an isolated pair of neutral Mn and Pd atoms, lowest electronic state found, relative to the separate atoms / scalar-relativistic CCSD(T) (remark: not checked against measurements) / E_int at R = 1.3 Å: 28.59 eV / E_int at R = 1.4 Å: 18.65 eV / E_int at R = 1.8 Å: 1.235 eV / E_int at R = 2 Å: -0.856 eV
monoclinic ZnGaInO<sub>4</sub> (P2/m), technetium-for-gallium substitution, Ga and Zn ordered in rows, charge +3, spin 1/2, about Cs symmetry, nucleus: Zn with 4 O at 1.91 to 2.07 Å, 3.34 Å from the atom with the most spin, mean of 2 alike / hybrid DFT (HSE06) / quadrupole coupling constant of ⁶⁷Zn: 15.3 MHz / asymmetry parameter η: 0.65 / N↑ − N↓ in the atom's Voronoi cell: 0.001 electrons
cubic O3Y2, pair made of a vacancy on the oxygen sublattice and the hydrogen interstitial (V_O–H_i), charge -1 / DFT (r2SCAN) (remark: such values missed their lab check) / defect-induced change in the 1s binding energy of one oxygen atom 4.5 Å from the center of the defect (initial-state model, relative to the perfect crystal): -0.11 eV / defect-induced change in the 1s binding energy of one oxygen atom 5.1 Å from the center of the defect (initial-state model, relative to the perfect crystal): -0.32 eV
an isolated pair of neutral Cl and Ba atoms, lowest electronic state found, spin-unrestricted / scalar-relativistic LDA (remark: unlike r2SCAN's) / difference between the numbers of majority- and minority-spin electrons at 1.1 Å: 1 / difference between the numbers of majority- and minority-spin electrons at 1.3 Å: 1
Cu (Fm-3m, no. 225), bound vacancy–phosphorus pair, vacancies in equilibrium, under 1 bar of P2, if no compound forms / r²SCAN+rVV10 on rescaled r²SCAN geometries (remark: not checked against measurements; beyond the dilute limit, so only a formal value) / log10 of the phosphorus solubility (atoms per host atom) at 100 °C: 10.4 / log10 of the phosphorus solubility (atoms per host atom) at 400 °C: 4.0 / log10 of the phosphorus solubility (atoms per host atom) at 800 °C: 1.1
wurtzite OZn (P63mc, no. 186), selenium incorporated on the oxygen sublattice (Se_O), charge +1, spin 1/2, about C1 symmetry, nucleus: Zn with 3 O at 1.93 to 1.95 Å and 1 Se at 2.39 Å, 2.39 Å from the atom with the most spin / hybrid DFT (HSE06) / quadrupole coupling constant of ⁶⁷Zn: 30.2 MHz / asymmetry parameter η: 0.37 / N↑ − N↓ in the atom's Voronoi cell: 0.023 electrons / atomic s spin population ρ_s (PAW sphere): -0.003 electrons / l = 1 component of the spin population in the atom's PAW sphere: 0.003 electrons / atomic d spin population ρ_d (PAW sphere): 0.015 electrons
gaseous GaCl2(NHiPr) / PBE0-D3(BJ) / Ga-Cl bond length (central atom to ligand): 2.119 Å / Ga-N bond length (central atom to ligand): 1.780 Å / IAO net atomic charge on the central gallium atom: 0.88 e / net Bader charge on the Ga center: 1.63 e
O-site N dopant in amorphous InGaZnO (In/Ga/Zn = 5/1/6), at an O site originally bonded to Ga at 1.84 Å, In at 2.06 Å, In at 2.16 Å / hybrid DFT (HSE06) (remark: a learned potential made the glass; not checked against measurements, and a related check on crystals missed; the RPA puts such levels lower in energy; one site in one model) / (−/+) transition level below the conduction band: 0.90 eV
intermediate of the gas-phase reaction Si(OCH3)3(CH2CH2CH3) + cyclo[OSiH2OSiH2OSiH2] → Si(OCH3)2(CH2CH2CH3)(OSiH2OSiH2OSiH2OCH3), singlet, with both the old and the new bonds; second reactant: a molecular model of a siloxane ring of three Si; surface modeled: silica / ωB97M-V//ωB97X-D3(BJ) (remark: not checked against measurements) / enthalpy relative to the separated reactants at 298 K: 29.0 kJ/mol
a-SiOC (9 at.% C, H-free, Si42C10O64 supercell), reaction Si-C + HF → Si-F + H-C of one molecule with one Si-C bond, at one 1.97 Å bond picked for a low transition state, with the attacked Si bonded to 2 O and 2 C, and the leaving C to 4 Si at angles of 84°, 104° and 129° to the bond / r²SCAN+rVV10 (remark: this method missed its lab check on reaction energies; the glass is a bond-switching model) / ΔE_rxn (vs. free molecule + empty glass, negative = favourable): -0.86 eV
Σ3 (112)[1-10] symmetric tilt grain boundary of CsCl-structured NiAl with substitutional Ti on Al sites, 1.24 solute atoms per nm² / DFT (PBEsol) (remark: not checked against measurements) / segregation energy at the most favorable site relative to the corresponding bulk NiAl site, negative if segregating: -0.05 eV
gas-phase reaction ZnH(OtBu) → Zn(OtBu) + H / a collision-limit estimate on ωB97M-V//PBE0-D3(BJ) (remark: not checked against measurements) / maximum possible log10 k∞ at 200 °C, k∞ in s⁻¹: -21.3 / maximum possible log10 k∞ at 300 °C, k∞ in s⁻¹: -14.7 / maximum possible log10 k∞ at 400 °C, k∞ in s⁻¹: -10.1
amorphous In-Ga oxide (In:Ga = 1:5), Ga atom (bonded to 5 O; to 4 O without the defect; 2.63 Å from the defect) at interstitial H (charge -1; as a hydroxyl; nearest metals Ga at 2.6 Å, Ga at 2.6 Å, In at 2.8 Å, Ga at 3.1 Å and Ga at 3.1 Å) / HSE06 on r²SCAN geometries (remark: such values missed their lab check; a learned potential made the glass; metals trap two of the electrons, and in HSE06 such forms are almost never as stable as charge +1) / NQCC C_Q for Ga-71: -19.9 MHz
monoclinic HfO2 (P21/c, no. 14), molybdenum interstitial (Mo_i), net spin 1 μB at charge +5 and 2 μB at charge +4 / DFT (r2SCAN) (remark: the spin is unsure; an unsure charge correction; the host also self-traps holes; such energies were too low in their lab check) / vertical photoionisation energy for hole release from charge state +5: 1.60 eV
organosilicate glass (SiCOH) with one methyl group to three Si (modelled as Si30C10O55H30), reaction Si-CH3 + NH3 → Si-NH2 + CH4 of one molecule with one Si-CH3 bond, at one 1.84 Å bond picked for a low transition state, with the attacked Si bonded to 3 O and 1 C, and the leaving C to 3 H and 1 Si at angles of 107°, 113° and 114° to the bond / r²SCAN on r²SCAN+rVV10 geometries (remark: the same calculation in r2SCAN+rVV10 missed its lab check on reaction energies; the glass is a bond-switching model) / E(reacted glass) + E(gas-phase by-product) − E(pristine glass) − E(gas-phase reactant): -0.79 eV
In-Ga-Zn oxide (amorphous, 10:1:1 metal atomic ratio), In atom (bonded to 5 O; 3.51 Å from the defect) at an O vacancy holding one H (charge -1; as H on metal; the missing O was bonded to 3 In; nearest metals Ga at 1.6 Å, In at 2.1 Å, In at 2.1 Å, In at 2.2 Å and In at 3.9 Å) / LAK on r²SCAN geometries (remark: such values missed their lab check, which had only other elements; a learned potential made the glass; it may ionize in a larger cell; metals trap two of the electrons, and in HSE06 such forms are almost never as stable as charge +1) / QCC C_Q for In-115: 184 MHz